Task: estimate the hybrid DFT (HSE06) result for Pd₅Zn₂Cu in I4/mmm, No. 139 (remark: doubtful).
Answer: density of states within about 0.2 eV of the Fermi energy 0.217 states/eV per atom

Q: What does DD-RSH-CAM give for CaMg₂CdO₄ in Cmmm, No. 65 (-3% biaxial strain in the (001) plane)?
A: The calculated direct band gap is 6.168 eV.

Task: estimate the N12 result for CoSi₂N₂S₂ in C2/m, No. 12 (at 2 GPa).
Answer: calculated VBM–CBM gap 0.41 eV

Q: What does DFT (r2SCAN) give for Ti₂RhAl₅ in Cmmm, No. 65?
A: The E_form is -0.62 eV/atom.

Task: estimate the r2SCAN+rVV10 result for Rh₂Al₃ in P3̄m1, No. 164 (on the lattice of Pt2Al3).
Answer: density of states within about 0.2 eV of the Fermi energy 0.565 states/eV per atom

Task: estimate the LMBJ result for SrAlGaS₄ in I222, No. 23.
Answer: conduction-band effective mass 0.53 m₀

Q: What does PET-OMat-S+D3(BJ) (machine-learned potential) give for CdHgZn₂Te₄ in P4̄2m, No. 111?
A: The incompressibility is 44 GPa.

Q: What does PET-OMAD-S (machine-learned potential) give for Zr₄CN₃ in Pmmm, No. 47?
A: The E_form is -1.75 eV/atom.

Q: What does hybrid DFT (HSE06) give for AgAlGeS₄ in I4̄, No. 82?
A: The volume per atom is 23.0 Å3/atom.

Q: What does DFT-PBEsol give for InAl₂As₂Bi in Pm, No. 6 (remark: without LO-TO splitting)?
A: The highest phonon wavenumber at q = 0 (without LO–TO splitting) is 342 cm⁻¹.

Q: What does hybrid DFT (HSE06) give for Ag₂Al₂Se₃Te in C2, No. 5 (-3% biaxial strain in the (001) plane, other dimensions held)?
A: The calculated VBM–CBM gap is 2.40 eV.

Q: What does hybrid DFT (HSE06) give for WOCl₄ in I4, No. 79 (-0.5% biaxial strain in the (001) plane)?
A: The calculated direct band gap is 2.626 eV.

Q: What does AFQMC give for BaSrSTe in R3m, No. 160?
A: The crystal binding energy relative to isolated atoms is 4.442 eV/atom.

Task: estimate the DFT (LDA) result for MgCdHgS3 in Imm2 (remark: doubtful: the cell isn't fully relaxed).
Answer: volume per atom 23.8 Å3/atom

Task: estimate the PET-OMat-S (machine-learned potential) result for CdSiAsN in I2₁2₁2₁, No. 24.
Answer: maximum phonon frequency at Γ (simulation cell) 899.6 cm⁻¹

Q: What does rVV10 give for SbBr₃ in P1̄, No. 2 (at 3 GPa)?
A: The a-axis length is 6.462 Å, the lattice constant b is 6.760 Å, the c lattice constant is 6.761 Å, the mass per unit volume is 5.000 g/cm^3, the average nearest-neighbour interatomic distance is 2.827 Å and the smallest first-neighbour distance of bromine is 2.824 Å.
In experiments on SbBr3 (phase not stated) at ambient pressure, the density is 4.35 g/cm³ (298 K).

Task: estimate the optB88-vdW result for Ta₅Ru in C2/m, No. 12 (+3% uniaxial strain along [010]).
Answer: density of states within about 0.2 eV of the Fermi energy 0.687 states/eV per atom

Task: estimate the DFT (r2SCAN) result for MgZn₃STe₃ in Pm, No. 6.
Answer: hole conductivity effective mass (directional harmonic mean) 0.291 m₀

Task: estimate the hybrid DFT (HSE06) result for Mo₂Au in Fmmm, No. 69.
Answer: calculated VBM–CBM gap 0.00 eV

Task: estimate the DFT (r2SCAN) result for Ca₂CrSbO₆ in C2/m, No. 12.
Answer: polycrystalline shear wave velocity 4.174 km/s and Debye temperature derived from elastic moduli 613.6 K

Q: What does DFT-PBEsol give for CaMnCr₄Se₈ in F4̄3m, No. 216 (+1% uniaxial strain along [111], other dimensions held)?
A: The calculated VBM–CBM gap is 0.59 eV.

Task: estimate the DFT (r2SCAN) result for BaRuFeSe₆ in P312, No. 149 (remark: doubtful: it relaxed to a cell whose proportions differ from the given one's by over 8%).
Answer: total magnetic moment per atom 0.26 μ_B/atom

Task: estimate the hybrid DFT (HSE06) result for Al₂PSb in Cm, No. 8.
Answer: volume per atom 24.5 Å3/atom

Q: What does MACE-MPA-0+D3(BJ) (machine-learned potential) give for BeCdGeO₄ in I4̄, No. 82?
A: The Voigt–Reuss–Hill shear modulus is 46.64 GPa, the E_VRH is 120.2 GPa, the elastic constant C11 is 176.5 GPa, the elastic constant C12 is 85.44 GPa, the elastic constant C13 is 70.50 GPa and the elastic constant C33 is 98.46 GPa.